Calculated properties

compound; space group; case; method; distance from Nb to its nearest atom (on the site nearest the fault plane) [Å]; distance from Nb to its nearest atom (far from the fault) [Å]; relaxation volume (far from the fault) [Å³]
ruthenium monoaluminide; Pm-3m; Nb on Ru's site at the antiphase boundary on (110), 1/2[1-11] translation, with the structure then moved off ideal parallel to the fault plane; DFT (r2SCAN); 2.65; 2.764; 7.2